DFT results

Zn2CuAg(100) surface (I-4m2, no. 119), 3.7 Å thick layer / SCAN+rVV10 (remark: doubtful: it includes the strain energy of another functional's geometry) / surface energy: 1.41 J/m2
Cr2ScTe4(110) surface (C2/m, no. 12), 11.3 Å thick layer / DFT (r2SCAN) / surface energy: 0.57 J/m2
ZnMg2O3(001) surface (P4/nmm, no. 129), 12.7 Å thick layer / DFT (PBEsol) / surface energy: 0.75 J/m2
Pd2ZrSr(110) surface (P4/mmm, no. 123), 4.8 Å thick layer / r²SCAN+SOC (remark: doubtful: it includes the strain energy of another functional's geometry) / surface energy: 0.88 J/m2
SnAgNi2(100) surface (Ama2, no. 40), 8.8 Å thick layer / MS0 (remark: doubtful: it includes the strain energy of another functional's geometry) / surface energy: 1.05 J/m2
PdSe2 (Pa-3), (001) surface, 9.3 Å film / DFT (LDA) (remark: doubtful: it includes the strain energy of another functional's geometry) / surface energy: 0.73 J/m2
InIrNb(10-10) surface (P-62m, no. 189), 6.7 Å thick layer / PET-OMat-S (machine-learned potential) / surface energy: 1.83 J/m2
Mg2Cd3Se3Te2 (R3m), (11-20) surface, 8.8 Å film / TM (remark: doubtful: it includes the strain energy of another functional's geometry) / surface energy: 0.35 J/m2
KZn4P3 (R-3m), (11-20) surface, 4.0 Å film / hybrid DFT (HSE06) / surface energy: 0.44 J/m2
NiPt2Co(100) surface (I4/mmm, no. 139), 7.5 Å thick layer / DFT (r2SCAN) / surface energy: 2.22 J/m2
ZnIrY(100) surface (Cmcm, no. 63), 4.1 Å thick layer / DFT (LDA) (remark: doubtful: it includes the strain energy of another functional's geometry) / surface energy: 1.92 J/m2
SmVO4 (I41/a), (101) surface, 9.3 Å film / DFT (PBEsol) / surface energy: 0.81 J/m2
Heusler GaCu2Sc(110) surface (Fm-3m, no. 225), 8.6 Å thick layer / PET-OMAD-S (machine-learned potential) / surface energy: 1.43 J/m2
Nb8Mn (I4/mmm), (100) surface, 4.8 Å film / PET-OMat-S (machine-learned potential) / surface energy: 2.19 J/m2
Sn3AuSb(010) surface (P21/c, no. 14), 8.9 Å thick layer / DFT (PBEsol) / surface energy: 0.45 J/m2
MoNbN(100) surface (P4/nmm, no. 129), 9.2 Å thick layer / hybrid DFT (HSE06) (remark: doubtful: it includes the strain energy of another functional's geometry) / surface energy: 3.33 J/m2
Sn4Rh3(10-11) surface (R-3m, no. 166), 10.5 Å thick layer / DFT (r2SCAN) / surface energy: 1.01 J/m2
Zn2MgN2(11-20) surface (P-3m1, no. 164), 6.6 Å thick layer / r²SCAN+D3(BJ) / surface energy: 1.72 J/m2
InAu3Mg4(10-10) surface (R-3m, no. 166), 4.1 Å thick layer / hybrid DFT (HSE06) (remark: doubtful: it includes the strain energy of another functional's geometry) / surface energy: 0.87 J/m2
SrIn2Bi (Pmmn), (100) surface, 7.3 Å film / DFT (r2SCAN) / surface energy: 0.38 J/m2
TlGeI3(010) surface (Pnma, no. 62), 6.5 Å thick layer / hybrid DFT (HSE06) / surface energy: 0.10 J/m2
Rh5Ni (P4/mmm), (110) surface, 3.8 Å film / HSE12 (remark: doubtful: it includes the strain energy of another functional's geometry) / surface energy: 2.69 J/m2
In3BiS6(010) surface (P21/m, no. 11), 7.7 Å thick layer / DFT (r2SCAN) / surface energy: 0.42 J/m2
ZrRuRhGa (F-43m), (110) surface, 6.6 Å film / PET-OMat-S (machine-learned potential) / surface energy: 1.82 J/m2